DFT results

With Boltzmann equation in r2SCAN, with Cu's mass set to 114.8, we obtain for chalcopyrite CuInS2 (I-42d) (temperature: 300, mass of: Cu, mass: 114.8) an average lattice thermal conductivity at 300 K (BTE, r2SCAN) with the atomic mass of one element changed of 5.05 W m-1 K-1, a phonon thermal conductivity κ_ph in the highest-κ direction at 300 K, from the Boltzmann equation with r2SCAN and a modified mass for one element of 5.26 W m-1 K-1, a κ_lat along the lowest-conductivity axis (T = 300 K, BTE, r²SCAN, mass of one atomic species changed) of 4.94 W m-1 K-1, a κ_L,max/κ_L,min at 300 K (r²SCAN, BTE, mass of one element modified) of 1.06, a r2SCAN BTE isotope-pure κ_ph at T = 300 K, averaged over directions, with one element assigned a different mass of 5.07 W m-1 K-1 and a r²SCAN BTE mode-averaged phonon linewidth normalized by frequency at 300 K with mass substitution on one element of 1.93 %.
With r2SCAN with the gap of HSE06, with independent particles, we obtain for MgBe2N2 (P-3m1) a maximum refractive index over all polarization directions at a wavelength of 1310 nm of 2.09.
With r2SCAN, we obtain for the Ta₄GaSi (321) surface (I422, no. 97) a γ_surf of 2.85 J/m2.
With r2SCAN, we obtain for Ag₂HgSiSe₄ (I-42m, no. 121) a high-frequency dielectric constant ε_∞ (r2SCAN) of 9.20.
Calculations on Mg₂MnWO₆ (R3, no. 146) with derived from Berry phases for the Born charges (r2SCAN+U) yield a max. principal BEC of W of 7.11 e.
Calculations on Be₂Ge₂AsP₃ (C2, no. 5) with r2SCAN yield a mass density of 3.81 g/cc, an energy relative to competing phases of 4 meV/atom and an atomisation energy per atom of 3.86 eV/atom.
Calculations on CaTi(BO₃)₂ (R-3, no. 148) with r2SCAN yield a lattice contribution to the thermal conductivity at 300 K, maximized over direction (Boltzmann equation, r2SCAN functional) of 10.33 W m-1 K-1.
With r2SCAN, we obtain for PtCdBi (F-43m) a net spin moment of 0.00 μB per atom.
Calculations on KCaBi (P4/nmm, no. 129) with HSE06 yield a calculated E_g^dir of 1.53 eV, a mass density of 3.87 g/cc and an energy relative to competing phases of -61 meV/atom.
Calculations on PbSc₃N₂ (P6₃/mmc, no. 194) with the Boltzmann equation for a metal (on r2SCAN's electron-phonon coupling, with PBEsol's spin-orbit correction) yield a r2SCAN electron mean free path at 300 K, including any spin-orbit correction of 15.0 nm, an intrinsic (phonon-limited) resistivity ρ at 300 K of 16.17 μΩ·cm, a r2SCAN resistivity of a square wire of width 8 nm at 300 K, including any spin-orbit correction of 24.8 μΩ·cm, an electron Drude lifetime τ_D at T = 300 K from r2SCAN, with spin–orbit correction if any of 24.9 fs, a ρ_max/ρ_min over directions (r2SCAN, SOC-corrected where applicable) of 9.64 and a minimum over directions of the phonon-limited resistivity ρ at 300 K (r2SCAN, with SOC correction if any) of 11.34 μΩ·cm.
With r2SCAN, we obtain for Hf5CuPb3 (P63/mcm) a width of the photon-energy interval showing hyperbolic behaviour of 0.00 eV, a chroma in the L*a*b* color space of 2, a lightness in CIE L*a*b* colour space of 75, an a* of -2, a CIE b* of 1 and a minimum ħω_p over polarizations of 1.87 eV.
Calculations on Hf₃C₂N (Immm, no. 71) (spin-orbit: if heavy) with the bands' velocities (r2SCAN, with PBEsol's spin-orbit correction) yield a Drude plasma energy at the r2SCAN level, with any correction for the spin-orbit interaction of 5.80 eV.
Calculations on Ag₂HgGeSeS₃ (Cm, no. 8) with G0W0 from r2SCAN, with spin-orbit coupling where it matters, at 300 K yield a conduction-band density of states mass from G₀W₀ of 0.13 m_0.
Calculations on Ga₂TeSe₂ (I4₁md, no. 109) with AMSET without the carriers' screening of phonons (r2SCAN's bands fitted to HSE06's, with spin-orbit coupling) yield a hole mobility at 300 K (AMSET) of 45 cm2/V·s, a p-type PF_max (AMSET, 300 K) of 2.6 μW/(cm K²), a thermoelectric power from AMSET for 10¹⁹ holes/cm³ at 300 K of 226 μV/K, a peak p-type ZT at 300 K with an assumed lattice thermal conductivity of 0.07, a hole drift mobility along the second-best axis at T = 300 K from AMSET of 56 cm2/V·s and a hole POP scattering rate at 300 K (undoped crystal) of 59.2 per ps.
With r2SCAN, we obtain for CdInSbTe (R3m) a mean atomic volume of 35.3 Å3/atom.
With r2SCAN+U, we obtain for SnVO4 (Cmmm) a phonon mean free path at 50% cumulative lattice thermal conductivity at 300 K (BTE, r2SCAN+U) of 33.6 nm and a relative weight of four-phonon processes in the scattering of heat-conducting phonons at 300 K (r2SCAN+U Boltzmann transport) of 5.5 %.